Simulation summary

Task: estimate the PBEsol result for Sn<sub>4</sub>In<sub>4</sub>Cd (Cm).
Answer: crystal density 7.593 g/cc, mean distance to the closest neighbouring atom 3.220 angstrom, b lattice parameter 4.733 angstrom, unit-cell parameter c 9.765 angstrom, conventional-cell β 133.5 degrees and average distance between In and its 12 nearest neighbours 3.305 angstrom

Task: estimate the r2SCAN result for Al<sub>5</sub>AsP<sub>3</sub>Sb (Cm).
Answer: crystal density 3.130 g/cc, mean distance to the closest neighbouring atom 2.409 angstrom, unit-cell edge length a 20.77 angstrom, b lattice parameter 3.992 angstrom, unit-cell parameter c 5.645 angstrom and conventional-cell β 105.8 degrees

Task: estimate the r2SCAN result for AgZn<sub>7</sub>Pt (Fmm2).
Answer: crystal density 9.757 g/cc, mean distance to the closest neighbouring atom 2.660 angstrom, unit-cell edge length a 3.864 angstrom, b lattice parameter 11.57 angstrom, unit-cell parameter c 11.58 angstrom and average distance between Zn and its 12 nearest neighbours 2.726 angstrom

Q: What does r2SCAN give for TlAlGaHf (F222)?
A: The crystal density is 10.53 g/cc, the mean distance to the closest neighbouring atom is 2.816 angstrom, the average distance between Al and its 12 nearest neighbours is 3.009 angstrom and the average distance between Tl and its 12 nearest neighbours is 3.009 angstrom.

Task: estimate the HSE06 result for Sr8S2Te5Se (Immm).
Answer: crystal density 4.490 g/cc, mean distance to the closest neighbouring atom 3.201 angstrom, unit-cell edge length a 9.182 angstrom, b lattice parameter 9.191 angstrom, unit-cell parameter c 12.99 angstrom and average distance between Se and its 6 nearest neighbours 3.287 angstrom

Q: What does HSE06 give for Pb<sub>2</sub>RbCsBr<sub>6</sub> (P4/mmm)?
A: The crystal density is 4.381 g/cc, the mean distance to the closest neighbouring atom is 3.221 angstrom, the average distance between Cs and its 12 nearest neighbours is 4.219 angstrom and the average distance between Rb and its 12 nearest neighbours is 4.198 angstrom.

Q: What does r2SCAN give for Au<sub>6</sub>Cu<sub>2</sub>Ti<sub>3</sub>Zr (I4mm)?
A: The crystal density is 12.90 g/cc, the mean distance to the closest neighbouring atom is 2.745 angstrom, the unit-cell edge length a is 4.820 angstrom, the unit-cell parameter c is 17.11 angstrom, the average distance between Zr and its 10 nearest neighbours is 2.815 angstrom and the average distance between Ti and its 10 nearest neighbours is 2.810 angstrom.

Task: estimate the r²SCAN+rVV10 result for Pb<sub>3</sub>SnSe<sub>4</sub> (C2/m).
Answer: crystal density 7.062 g/cc, mean distance to the closest neighbouring atom 2.747 angstrom, unit-cell edge length a 14.24 angstrom, b lattice parameter 8.232 angstrom, unit-cell parameter c 9.712 angstrom and conventional-cell β 119.3 degrees

Task: estimate the PBEsol result for ordered AlP<sub>0.2</sub>Sb<sub>0.8</sub> (Imm2).
Answer: crystal density 3.973 g/cc, mean distance to the closest neighbouring atom 2.552 angstrom, unit-cell edge length a 4.262 angstrom, b lattice parameter 21.33 angstrom, unit-cell parameter c 6.003 angstrom and average distance between Sb and its 4 nearest neighbours 2.658 angstrom

Task: estimate the HSE06 result for Li<sub>3</sub>K<sub>2</sub>CsSe<sub>3</sub>O<sub>12</sub> (Imm2).
Answer: crystal density 2.786 g/cc, mean distance to the closest neighbouring atom 1.866 angstrom, unit-cell edge length a 5.752 angstrom, b lattice parameter 17.18 angstrom, unit-cell parameter c 7.969 angstrom and average distance between Cs and its 16 nearest neighbours 3.415 angstrom

Task: estimate the r2SCAN result for ordered Co<sub>3</sub>Al<sub>1.5</sub>Ga<sub>2.5</sub> (Pm).
Answer: crystal density 7.325 g/cc, mean distance to the closest neighbouring atom 2.401 angstrom, unit-cell edge length a 6.805 angstrom, b lattice parameter 4.001 angstrom, unit-cell parameter c 6.935 angstrom and conventional-cell β 109.9 degrees

Q: What does r2SCAN give for Ba<sub>3</sub>Si<sub>2</sub>GeO<sub>9</sub> (R-3m)?
A: The crystal density is 6.221 g/cc, the mean distance to the closest neighbouring atom is 2.042 angstrom, the unit-cell edge length a is 5.564 angstrom, the unit-cell parameter c is 20.45 angstrom, the average distance between Si and its 6 nearest neighbours is 1.853 angstrom and the average distance between Ge and its 6 nearest neighbours is 1.890 angstrom.

Q: What does r2SCAN give for Nb<sub>2</sub>MgCa<sub>3</sub>N<sub>6</sub> (P1)?
A: The crystal density is 3.855 g/cc, the mean distance to the closest neighbouring atom is 2.060 angstrom, the unit-cell edge length a is 6.012 angstrom, the b lattice parameter is 6.112 angstrom, the unit-cell parameter c is 6.195 angstrom and the average distance between Ca and its 5 nearest neighbours is 2.405 angstrom.

Q: What does HSE06+D3 give for BiSb5Se9 (P31m)?
A: The crystal density is 6.030 g/cc, the mean distance to the closest neighbouring atom is 2.804 angstrom, the unit-cell edge length a is 6.973 angstrom, the unit-cell parameter c is 9.997 angstrom, the average distance between Bi and its 6 nearest neighbours is 2.940 angstrom and the average distance between Sb and its 6 nearest neighbours is 2.878 angstrom.

Q: What does r2SCAN give for ordered Ge<sub>0.375</sub>Sn<sub>0.625</sub> (I-42m)?
A: The crystal density is 5.553 g/cc, the mean distance to the closest neighbouring atom is 2.677 angstrom, the unit-cell edge length a is 6.240 angstrom, the unit-cell parameter c is 12.46 angstrom and the average distance between Sn and its 4 nearest neighbours is 2.724 angstrom.

Q: What does HSE06 give for Al<sub>6</sub>RuFe (Pmn2<sub>1</sub>)?
A: The crystal density is 4.115 g/cc, the mean distance to the closest neighbouring atom is 2.377 angstrom, the unit-cell edge length a is 6.412 angstrom, the b lattice parameter is 6.334 angstrom, the unit-cell parameter c is 6.335 angstrom and the average distance between Fe and its 9 nearest neighbours is 2.450 angstrom.

Task: estimate the r²SCAN+rVV10 result for MoCl<sub>4</sub> (C2/m).
Answer: crystal density 3.450 g/cc, mean distance to the closest neighbouring atom 2.344 angstrom, unit-cell edge length a 11.66 angstrom, b lattice parameter 6.463 angstrom, unit-cell parameter c 8.113 angstrom and conventional-cell β 131.5 degrees
When MoCl4 (α, P-31c) is measured, the density is 3.192 g/cm³.

Q: What does HSE06 give for In<sub>2</sub>Rb<sub>2</sub>SeS<sub>3</sub> (Pm)?
A: The crystal density is 4.562 g/cc, the mean distance to the closest neighbouring atom is 2.831 angstrom, the unit-cell edge length a is 6.874 angstrom, the b lattice parameter is 3.972 angstrom, the unit-cell parameter c is 8.011 angstrom and the conventional-cell β is 106.7 degrees.

Q: What does r2SCAN give for SrSc2S4 (Cmcm)?
A: The crystal density is 3.326 g/cc, the mean distance to the closest neighbouring atom is 2.611 angstrom, the unit-cell edge length a is 3.812 angstrom, the b lattice parameter is 12.41 angstrom, the unit-cell parameter c is 12.90 angstrom and the average distance between S and its 2 nearest neighbours is 2.588 angstrom.

Q: What does r2SCAN give for Sr2PtCd3Ga4 (P-4m2)?
A: The crystal density is 7.191 g/cc, the mean distance to the closest neighbouring atom is 2.824 angstrom and the average distance between Ga and its 4 nearest neighbours is 2.674 angstrom.

Task: estimate the r2SCAN result for InCs<sub>2</sub>Br<sub>4</sub>Cl (I4mm).
Answer: crystal density 3.752 g/cc, mean distance to the closest neighbouring atom 2.867 angstrom, unit-cell edge length a 7.969 angstrom, unit-cell parameter c 10.26 angstrom, mean nearest-neighbour distance of Cl 2.402 angstrom and mean nearest-neighbour distance of Br 2.647 angstrom

Q: What does r2SCAN give for GaRh<sub>2</sub>Ir<sub>4</sub>Mo (P4/mmm)?
A: The crystal density is 16.73 g/cc, the mean distance to the closest neighbouring atom is 2.700 angstrom, the unit-cell edge length a is 5.440 angstrom, the unit-cell parameter c is 3.824 angstrom, the average distance between Rh and its 12 nearest neighbours is 2.715 angstrom and the average distance between Ir and its 12 nearest neighbours is 2.715 angstrom.

Q: What does r2SCAN give for AlNi<sub>2</sub>TaTiSi<sub>3</sub> (Pmm2)?
A: The crystal density is 7.064 g/cc, the mean distance to the closest neighbouring atom is 2.474 angstrom, the unit-cell edge length a is 3.530 angstrom, the b lattice parameter is 3.649 angstrom, the unit-cell parameter c is 8.348 angstrom and the average distance between Al and its 12 nearest neighbours is 2.784 angstrom.

Q: What does HSE06+D3 give for ordered Al<sub>0.5</sub>In<sub>1.5</sub>Se<sub>5</sub> (P1)?
A: The crystal density is 4.905 g/cc, the mean distance to the closest neighbouring atom is 2.450 angstrom, the unit-cell edge length a is 4.029 angstrom, the b lattice parameter is 8.038 angstrom, the unit-cell parameter c is 12.58 angstrom and the average distance between In and its 4 nearest neighbours is 2.617 angstrom.

Q: What does r2SCAN give for MgHgGePbP4 (I-4)?
A: The crystal density is 5.356 g/cc, the mean distance to the closest neighbouring atom is 2.427 angstrom, the unit-cell edge length a is 5.875 angstrom, the unit-cell parameter c is 11.29 angstrom, the average distance between Hg and its 4 nearest neighbours is 2.557 angstrom and the average distance between Mg and its 4 nearest neighbours is 2.554 angstrom.

Q: What does r2SCAN give for Pd<sub>4</sub>RuFe<sub>3</sub>Sc<sub>8</sub> (I4/mmm)?
A: The crystal density is 6.618 g/cc, the mean distance to the closest neighbouring atom is 2.742 angstrom, the unit-cell edge length a is 6.439 angstrom, the unit-cell parameter c is 12.76 angstrom, the average distance between Ru and its 8 nearest neighbours is 2.738 angstrom and the average distance between Fe and its 8 nearest neighbours is 2.717 angstrom.

Task: estimate the r2SCAN result for Hg<sub>2</sub>Cd<sub>2</sub>SrBa (Imm2).
Answer: crystal density 8.148 g/cc, mean distance to the closest neighbouring atom 3.261 angstrom, unit-cell edge length a 6.092 angstrom, b lattice parameter 6.459 angstrom, unit-cell parameter c 8.814 angstrom and average distance between Hg and its 6 nearest neighbours 3.162 angstrom

Q: What does r2SCAN give for PbSnInFe<sub>3</sub> (Amm2)?
A: The crystal density is 8.830 g/cc, the mean distance to the closest neighbouring atom is 2.668 angstrom, the average distance between Sn and its 6 nearest neighbours is 2.732 angstrom and the average distance between Pb and its 6 nearest neighbours is 2.790 angstrom.

Task: estimate the r²SCAN+D3(BJ) result for Ti<sub>2</sub>Zr<sub>3</sub>HfS<sub>4</sub>Se<sub>8</sub> (P1).
Answer: crystal density 5.157 g/cc, mean distance to the closest neighbouring atom 2.554 angstrom, unit-cell edge length a 7.056 angstrom, b lattice parameter 7.057 angstrom, unit-cell parameter c 9.702 angstrom and average distance between Hf and its 6 nearest neighbours 2.595 angstrom

Q: What does HSE06+D3 give for Sb<sub>4</sub>P<sub>2</sub>TeS<sub>3</sub> (Cm)?
A: The crystal density is 5.177 g/cc, the mean distance to the closest neighbouring atom is 2.442 angstrom, the unit-cell edge length a is 10.84 angstrom, the b lattice parameter is 3.930 angstrom, the unit-cell parameter c is 12.63 angstrom and the conventional-cell β is 113.0 degrees.

Q: What does r2SCAN give for Fe<sub>5</sub>As<sub>4</sub> (Imm2)?
A: The crystal density is 7.285 g/cc, the mean distance to the closest neighbouring atom is 2.453 angstrom, the unit-cell edge length a is 3.749 angstrom, the b lattice parameter is 10.35 angstrom, the unit-cell parameter c is 6.799 angstrom and the average distance between As and its 7 nearest neighbours is 2.536 angstrom.

Q: What does PBEsol give for CuFeSb<sub>2</sub>Te<sub>2</sub> (Pmc2<sub>1</sub>) (remark: not the ground state)?
A: The crystal density is 6.192 g/cc, the mean distance to the closest neighbouring atom is 2.493 angstrom, the unit-cell edge length a is 4.235 angstrom, the b lattice parameter is 6.059 angstrom, the unit-cell parameter c is 12.92 angstrom and the average distance between Cu and its 4 nearest neighbours is 2.525 angstrom.